Calculated properties

Task: estimate the r²SCAN+rVV10 result for Ca(HSO4)2·H2O (P2/c).
Answer: magnetic moment 0.00 μ_B/atom

Task: estimate the r²SCAN+U result for rhombohedral LiMn2VO6 (R3, rhombohedral).
Answer: magnetic moment 0.80 μ_B/atom